When defect chalcopyrite CdGa$_{2}$Te$_{4}$ (space group I$\bar{4}$) (start: r²SCAN) is calculated with G0W0@r2SCAN, the minimum direct G0W0 band gap (r2SCAN starting point) is 2.28 eV and the ΔE$_{g}$ (direct minus fundamental, G0W0 from r²SCAN) is 0.00 eV.
When SiC3 (space group F-43m) is calculated with G0W0@r2SCAN, the minimum direct G0W0 band gap (r2SCAN starting point) is 2.44 eV and the ΔE$_{g}$ (direct minus fundamental, G0W0 from r²SCAN) is 0.30 eV.
We ran G0W0@r2SCAN on tetragonal ordered Sn$_{0.5}$Si$_{0.5}$Se$_{2}$ (space group I$\bar{4}$) (start: r²SCAN) and found that its minimum direct G0W0 band gap (r2SCAN starting point) is 2.99 eV and its ΔE$_{g}$ (direct minus fundamental, G0W0 from r²SCAN) is 0.01 eV.
We ran G0W0@r2SCAN on Cs4TiO4 (space group P-1) (start: r²SCAN) and found that its minimum direct G0W0 band gap (r2SCAN starting point) is 4.64 eV and its ΔE$_{g}$ (direct minus fundamental, G0W0 from r²SCAN) is 0.10 eV.